Computed values

Q: What does r2SCAN give for orthorhombic TaRuGe [Pnma, orthorhombic]?
A: The heat of formation is -0.4 eV per atom.

Q: What does r2SCAN+rVV10 give for orthorhombic Sr₂ZnSb₂ [Ibam, orthorhombic]?
A: The heat of formation is -1.0 eV per atom.

Q: What does r2SCAN+U give for cubic rubidium hexafluorocobaltate(III) [Fm3̄m, cubic] (spin-restricted)?
A: The heat of formation is -2.7 eV per atom.

Q: What does r2SCAN+rVV10 give for hexagonal Li₂CuAs [P6₃/mmc, hexagonal]?
A: The heat of formation is -0.6 eV per atom.

Task: estimate the r2SCAN result for monoclinic CoMn(CO₃)₂ [P2₁/c, monoclinic].
Answer: heat of formation -1.6 eV per atom

Q: What does r2SCAN give for rhombohedral NaYTe₂ [R3̄m, rhombohedral]?
A: The heat of formation is -1.6 eV per atom.

Task: estimate the r2SCAN+D4 result for LiTeF5 [P4/n].
Answer: heat of formation -2.5 eV per atom

Q: What does r2SCAN+U give for FeCrVO7 [P-1]?
A: The heat of formation is -1.9 eV per atom.